DFT results

At the r²SCAN+D3(BJ)-ATM level, Rb2VCl4Br2 [I4/mmm] shows a volume of 28.0 Å^3/atom.

According to r²SCAN+SOC, Hf2ZrNbN4 [I-4m2] (remark: doubtful: it includes the strain energy of another functional's geometry) has a ΔHf of -1.71 eV atom⁻¹.

According to r2SCAN, the neutral Vac_Sb defect in In3SbSe2 [I4/mmm] (30-atom supercell) has a density of states N(E) averaged over approximately EF ± 0.4 eV of 0.268 states/eV per atom.

According to PBEsol, ordered Ta2Ge0.5Si0.5 [P4/mcc] has a ΔHf of -0.47 eV atom⁻¹.

According to HSE06, the P_As defect in Zr3Ti3SiAs2 [P31m] (1 out of 6) has a density of states N(E) averaged over approximately EF ± 0.4 eV of 0.341 states/eV per atom.

At the LDA level, Al substituting for In in InNbO4 [P2/c] (1 in 4) shows a calculated widest DOS gap near the Fermi level EF of 3.115 eV and a calculated energy of the lowest unoccupied state relative to the highest occupied state of 3.115 eV.

At the evGW0@r²SCAN level, LiCNS [Pnma] shows a calculated widest DOS gap near the Fermi level EF of 6.575 eV and a calculated energy of the lowest unoccupied state relative to the highest occupied state of 6.575 eV.

At the LDA level, a sheet of Ta2BSe2 [R-3m] (1 layer) shows a density of states N(E) averaged over approximately EF ± 0.2 eV of 0.365 states/eV per atom.

At the LDA level, Fe3CoRh4As8 [Cm] (remark: doubtful: it includes the strain energy of another functional's geometry) shows a CoRhAs2–FeRhAs2 mixing energy (Pmn21 endmembers as reference) of -6.703 meV/atom.

At the HSE06 level, the Mn_Cu defect in YCuBC [P4/nmm] (1 out of 8) (remark: doubtful: a missing or small moment may come from starting with too little spin, or none) shows a density of states N(E) averaged over approximately EF ± 0.4 eV of 0.169 states/eV per atom.

According to HSE06, the (11-20) surface of SrGaSi [P-6m2] (10.4 Å film) (remark: doubtful: it includes the strain energy of another functional's geometry) has a surface energy of 0.85 J m-2.

At the LDA+U level, vanadium replacing Ge in rutile GeO2 [P4_2/mnm] (1 out of 8) shows a total spin moment per cell of 1 μB and a largest atomic spin magnetic moment of 0.979 μB.